Calculated properties

Compound & Case & Functional & Remark & log10(r_net / s⁻¹) per site at 150 °C, competing reactions neglected & log10(r_net / s⁻¹) per site at 250 °C, competing reactions neglected & log10(r_net / s⁻¹) per site at 350 °C, competing reactions neglected \\
\hline
amorphous SiO2 with 4.1 OH/nm² & reaction [C2H3O2]* + HfI4 → I* + [C2H3O2]HfI3 at a full inhibitor layer of acetic acid (bound by AcOH + OH* → C2H3O2* + H2O; 3.4 per nm²), 1.45 nm² cell, gas at 10 Pa & transition-state theory on ωB97M-V//r2SCAN+rVV10 & not checked against measurements; one patch of a glass that a learned potential made; the slab has a lower form; with estimated vibrations & -11.6 & -6.9 & -4.2 \\